Compound, Symmetry, Method, Remark, Density of states within about 0.2 eV of the Fermi energy [states/eV per atom]
rhombohedral AuBa2Cu2, "R-3m, #166", DFT (PBEsol), doubtful, 0.746